Relaxed structures from a DFT study of B on Bi's site in BiSbTe3 (P2/m)

They can include metastable forms and reference structures, such as a clean host or a free molecule. Learned potentials proposed many of the starting structures, and made any amorphous part.

A periodic cell (BBi9Sb10Te30), relaxed in r2SCAN+rVV10 with forces of up to 0.12 eV/Å left:
50
Lattice="-7.5259 8.6777 0.0044 5.0161 4.3389 10.3884 2.5098 8.6777 -10.3928" pbc="T T T"
Sb 1.254 10.725 -8.501
Bi -2.411 13.107 -8.403
B -2.489 17.394 -7.135
Te 0.155 12.932 -6.752
Te -3.604 15.542 -6.785
Te 0.073 8.659 -6.721
Te 3.903 10.551 -6.733
Te -1.209 6.508 -3.764
Te -1.216 10.867 -3.764
Te -1.185 15.171 -3.753
Te 2.437 8.688 -3.687
Te 2.445 12.979 -3.712
Te -5.105 13.068 -3.719
Sb -6.33 10.791 -2.184
Sb 1.23 15.147 -2.083
Bi -2.455 17.322 -2.053
Sb 1.228 6.518 -1.99
Bi -2.478 8.683 -2.035
Sb 1.223 10.846 -2.034
Bi 5.153 12.981 -1.993
Bi -2.584 12.934 -1.931
Te -3.783 6.532 -0.073
Te -0.001 4.346 -0.001
Te 3.75 6.501 0.029
Te -7.454 8.658 -0.047
Te -0.008 8.671 -0.002
Te -3.786 10.822 -0.027
Te 3.77 10.865 0.046
Te -0.016 13.003 0.012
Te 0.044 17.366 -0.012
Te 3.772 15.185 0.06
Sb -1.279 6.385 1.849
Sb -1.367 10.916 1.869
Sb 6.251 10.938 1.867
Bi 2.562 4.298 1.992
Sb -1.209 15.267 2.01
Bi 2.453 8.684 2.083
Bi 2.433 13.015 2.074
Te -2.834 8.675 3.444
Te 1.154 6.442 3.714
Te 5.126 8.719 3.677
Te -2.406 13.032 3.665
Te 1.126 10.824 3.755
Te 1.225 15.283 3.759
Te 3.795 6.483 6.571
Te -3.699 10.834 6.63
Te -0.06 13.01 6.624
Te -0.098 8.648 6.651
Bi 2.47 8.739 8.411
Sb -1.256 10.804 8.359

A periodic cell (BBi19Sb20Te60), relaxed in r2SCAN+rVV10:
100
Lattice="10.0357 4.3389 -10.3972 -2.5098 13.0166 10.3928 12.5419 4.3389 10.384" pbc="T T T"
Te 7.604 4.341 -6.772
Te 11.419 6.201 -6.798
Te 6.351 6.493 -3.768
Te 9.973 4.335 -3.689
Te 13.869 6.497 -3.748
Te 9.998 8.638 -3.724
Sb 8.754 6.528 -2.053
Sb 16.278 6.503 -2.058
Bi 4.973 4.253 -1.971
Bi 12.569 8.679 -2.049
Sb 8.759 10.853 -2.035
Te 3.729 2.108 -0.082
Te 7.537 13.013 -0.076
Te 7.502 4.315 0.006
Te 3.751 6.487 -0.003
Te 11.284 6.508 0.018
Te 7.531 8.685 -0.019
Te 15.064 8.679 -0.022
Te 18.854 10.842 0.009
Te 11.28 10.869 -0.004
Sb 21.315 10.756 1.822
Sb 13.745 15.104 1.824
Bi 2.567 4.26 1.939
Bi 10.094 13.091 1.936
Sb 6.281 15.28 1.853
Bi 9.998 4.319 2.037
Sb 6.289 6.547 1.984
Sb 13.796 6.487 1.962
Bi 2.498 8.656 2.032
Bi 10.013 8.702 2.026
Bi 17.519 8.659 2.028
Sb 13.816 10.812 1.989
Sb 6.303 10.891 1.98
Bi 17.564 13.025 2.037
B 10.027 17.359 3.249
Te 12.196 17.351 3.479
Te 5.092 4.355 3.637
Te 12.62 13.01 3.633
Te 20.183 12.953 3.632
Te 5.139 13.076 3.646
Te 8.921 15.494 3.601
Te 1.205 6.423 3.705
Te 8.707 6.522 3.746
Te 16.24 6.495 3.744
Te 5.097 8.706 3.678
Te 12.609 8.675 3.678
Te 16.242 10.845 3.749
Te 8.738 10.937 3.714
Te 16.162 15.185 3.702
Te 3.823 6.491 6.607
Te 11.346 6.501 6.592
Te 3.835 10.831 6.589
Te 11.354 10.855 6.613
Te 3.839 15.205 6.601
Te 18.876 15.161 6.583
Te 7.483 4.309 6.678
Te -0.053 8.641 6.653
Te 7.466 8.676 6.657
Te 14.992 8.682 6.655
Te 7.478 13.041 6.674
Te 14.986 13.014 6.685
Te 11.372 15.18 6.659
Te 14.948 17.338 6.663
Sb 6.242 6.455 8.246
Sb 13.783 6.515 8.297
Bi 10.046 8.685 8.339
Sb -1.265 10.831 8.305
Bi 2.526 13.021 8.281
Bi 17.591 12.994 8.316
Bi 17.571 17.335 8.31
Bi 10.176 4.329 8.407
Bi 2.472 8.768 8.405
Sb 13.775 10.84 8.366
Sb 6.255 10.862 8.359
Bi 10.049 13.02 8.36
Sb 6.25 15.181 8.369
Sb 13.788 15.174 8.406
Bi 10.04 17.342 8.389
Te 12.559 8.657 10.331
Te 1.231 10.89 10.302
Te -2.425 13.005 10.323
Te 4.994 13.006 10.341
Te 5.019 8.703 10.396
Te 8.769 10.829 10.371
Te 12.548 13.001 10.379
Te 8.768 15.179 10.387
Te 16.32 15.173 10.385
Te 12.559 17.35 10.396
Te 16.362 19.518 10.405
Sb 3.667 15.244 12.254
Sb 11.305 10.796 12.358
Bi 7.463 13.002 12.414
Sb 11.287 15.161 12.366
Bi 15.064 17.331 12.426
Te 10.084 12.985 14.047
Te 6.113 15.16 14.101
Te 13.726 15.166 14.134
Te 10.088 17.346 14.062
Te 8.833 15.168 16.974
Te 12.474 17.342 17

A periodic cell (BBi9Sb10Te30), relaxed in r2SCAN+rVV10 with forces of up to 0.15 eV/Å left:
50
Lattice="-7.5259 8.6777 0.0044 5.0161 4.3389 10.3884 2.5098 8.6777 -10.3928" pbc="T T T"
Sb 1.332 10.783 -8.463
Bi -2.427 13.146 -8.435
Te -3.395 15.883 -7.233
Te 0.144 12.946 -6.764
Te 0.107 8.669 -6.741
Te -1.231 10.84 -3.762
Te -1.232 6.553 -3.718
Te 2.42 8.658 -3.696
Te 2.377 12.984 -3.718
Te -5.111 13.08 -3.726
Te -1.323 15.063 -3.681
Sb -6.335 10.81 -2.158
Sb 1.224 6.528 -1.953
Bi -2.506 8.679 -1.982
Sb 1.21 10.837 -2.032
Bi -2.557 12.972 -1.991
Bi 5.096 12.982 -2.043
Sb 1.232 15.095 -1.967
Bi -2.541 17.346 -1.974
Te -3.756 6.43 -0.129
Te -0.012 4.341 0.008
Te 3.761 6.493 0.025
Te 0.007 8.671 0.011
Te 3.767 10.872 0.025
Te -0.023 12.976 0.016
Te 3.761 15.174 0.02
Te 0.023 17.353 -0.021
Te -4.134 10.223 0.581
Sb 6.333 10.984 1.825
Sb -1.262 6.456 1.88
Bi 2.532 4.289 2.025
Sb -1.342 10.823 2.046
Sb -1.221 15.235 2.026
Bi 2.505 8.691 2.091
Bi 2.451 13.055 2.081
B -4.724 9.14 2.595
Te -2.721 8.694 3.632
Te 1.459 1.969 3.7
Te 1.157 6.464 3.724
Te 5.146 8.717 3.673
Te -2.412 13.006 3.699
Te 1.166 10.83 3.791
Te 1.218 15.282 3.759
Te 3.833 6.471 6.563
Te -3.732 10.79 6.619
Te -0.147 8.599 6.658
Te -0.06 13.008 6.664
Sb -1.286 10.769 8.346
Bi 2.455 8.695 8.38
Te -2.536 12.991 10.268

A periodic cell (BBi9Sb10Te30), relaxed in r2SCAN+rVV10 with forces of up to 0.13 eV/Å left:
50
Lattice="-7.5259 8.6777 0.0044 5.0161 4.3389 10.3884 2.5098 8.6777 -10.3928" pbc="T T T"
Sb 1.372 10.743 -8.377
Bi -2.438 13.059 -8.4
B -3.015 17.346 -7.772
Te 0.089 8.627 -6.69
Te 3.838 10.557 -6.652
Te 0.141 12.982 -6.708
Te -3.687 15.417 -6.687
Te -1.182 6.47 -3.776
Te -1.146 10.834 -3.772
Te -1.075 15.219 -3.776
Te 2.459 8.632 -3.67
Te -5.103 12.975 -3.702
Te 2.513 13.005 -3.677
Bi -2.451 8.657 -2.058
Sb -6.306 10.792 -2.132
Bi 5.039 12.978 -2.095
Bi -2.439 17.282 -2.051
Sb 1.251 6.472 -1.965
Sb 1.273 10.774 -1.951
Bi -2.498 12.958 -2.008
Sb 1.249 15.181 -1.933
Te -3.712 6.445 -0.125
Te -3.73 10.884 -0.126
Te -0.005 4.322 0.025
Te 0.024 8.646 -0.044
Te 3.81 10.836 0.015
Te 0.01 12.957 -0.005
Te -3.756 15.129 0.022
Te 0.045 17.335 0
Te 3.821 15.148 0.054
Te -6.765 8.663 0.617
Sb -1.348 6.416 1.893
Sb -1.41 10.839 1.864
Bi 2.517 4.266 1.996
Sb 6.358 10.898 2.027
Bi 2.492 12.97 2.026
Sb -1.212 15.195 2.014
Bi 2.482 8.669 2.053
Te -3.252 8.651 3.12
Te 1.17 6.454 3.708
Te 5.141 8.648 3.679
Te 1.13 10.792 3.721
Te -2.404 12.961 3.651
Te 1.248 15.225 3.741
Te 3.812 6.433 6.536
Te -3.673 10.794 6.637
Te -0.057 12.999 6.649
Te -0.115 8.687 6.694
Bi 2.518 8.684 8.376
Sb -1.209 10.794 8.385

A periodic cell (BBi9Sb10Te30), relaxed in HSE06:
50
Lattice="-7.5259 8.6777 0.0044 5.0161 4.3389 10.3884 2.5098 8.6777 -10.3928" pbc="T T T"
Sb 1.232 10.728 -8.508
Bi -2.401 13.11 -8.406
B -2.495 17.403 -7.15
Te 0.073 8.661 -6.771
Te 3.913 10.562 -6.76
Te 0.151 12.929 -6.786
Te -3.591 15.545 -6.823
Te -1.21 6.511 -3.725
Te 2.446 8.687 -3.659
Te -1.209 10.859 -3.727
Te -5.117 13.043 -3.677
Te 2.422 12.993 -3.673
Te -1.186 15.188 -3.728
Sb -6.328 10.781 -2.195
Sb 1.217 15.148 -2.096
Sb 1.23 6.518 -1.991
Bi -2.47 8.678 -2.027
Sb 1.223 10.841 -2.049
Bi 5.162 12.985 -1.979
Bi -2.452 17.314 -2.035
Bi -2.588 12.931 -1.909
Te -3.769 6.507 -0.084
Te -0.007 4.362 0.01
Te 3.743 6.49 0.023
Te -0.008 8.667 -0.005
Te -3.757 10.84 -0.025
Te -0.015 12.991 0.015
Te 0.047 17.376 -0.012
Te 3.788 10.865 0.059
Te 3.78 15.196 0.075
Sb -1.269 6.369 1.842
Sb 6.236 10.941 1.846
Sb -1.371 10.926 1.87
Bi 2.573 4.304 1.987
Sb -1.217 15.272 2.011
Bi 2.453 8.688 2.078
Bi 2.427 13.012 2.064
Te -2.842 8.687 3.421
Te 5.126 8.713 3.645
Te -2.403 13.038 3.635
Te 1.158 6.444 3.674
Te 1.133 10.829 3.728
Te 1.212 15.274 3.718
Te 3.813 6.469 6.597
Te -0.064 13.012 6.648
Te -0.086 8.654 6.7
Te -3.703 10.828 6.665
Bi 2.469 8.743 8.433
Sb -1.268 10.793 8.364
Te -2.469 12.992 10.336

A periodic cell (BBi9Sb10Te30), relaxed in DD-RSH-CAM:
50
Lattice="-7.5259 8.6777 0.0044 5.0161 4.3389 10.3884 2.5098 8.6777 -10.3928" pbc="T T T"
Sb 1.245 10.73 -8.502
Bi -2.403 13.109 -8.398
B -2.492 17.399 -7.134
Te 0.155 12.929 -6.764
Te -3.593 15.54 -6.792
Te 0.078 8.657 -6.746
Te 3.914 10.561 -6.732
Te -1.214 6.509 -3.751
Te -1.217 10.865 -3.757
Te 2.439 8.689 -3.68
Te 2.432 12.989 -3.696
Te -5.115 13.053 -3.703
Te -1.192 15.177 -3.748
Sb -6.331 10.786 -2.198
Sb 1.222 15.149 -2.095
Sb 1.229 6.517 -1.996
Bi -2.478 8.681 -2.04
Sb 1.222 10.842 -2.048
Bi 5.15 12.986 -1.99
Bi -2.457 17.317 -2.049
Bi -2.586 12.935 -1.924
Te -3.777 6.519 -0.082
Te -0.004 4.355 0.004
Te 3.745 6.496 0.027
Te -0.006 8.67 -0.005
Te -3.77 10.83 -0.025
Te -0.012 12.995 0.013
Te 0.048 17.369 -0.014
Te 3.779 10.865 0.053
Te 3.771 15.194 0.071
Sb -1.277 6.381 1.851
Sb -1.368 10.918 1.874
Sb 6.247 10.937 1.856
Bi 2.567 4.301 1.994
Sb -1.214 15.264 2.014
Bi 2.457 8.686 2.088
Bi 2.434 13.014 2.076
Te -2.832 8.681 3.443
Te 1.157 6.443 3.704
Te 5.133 8.716 3.666
Te -2.404 13.032 3.659
Te 1.22 15.278 3.748
Te 1.127 10.826 3.754
Te 3.798 6.479 6.571
Te -3.703 10.833 6.641
Te -0.065 13.011 6.621
Te -0.085 8.655 6.674
Bi 2.469 8.737 8.419
Sb -1.263 10.799 8.358
Te -2.455 12.995 10.335
